Simulation summary

Q: What does HSE06 hybrid DFT give for the point defect Co_i in fluorite CaF2?
A: The nearest-neighbour distance dNN of Co (neighbour: F), charge +3 is 1.92 Å, the nearest-neighbour distance dNN of Co (neighbour: F), charge +2 is 2.16 Å, the nearest-neighbour distance dNN of Co (neighbour: F), charge +1 is 2.23 Å, the nearest-neighbour distance dNN of Co (neighbour: F), charge 0 is 2.43 Å, the nearest-neighbour distance dNN of Co (neighbour: F), charge -1 is 2.02 Å and the nearest-neighbour distance dNN of Co (neighbour: Ca), charge -3 is 2.58 Å.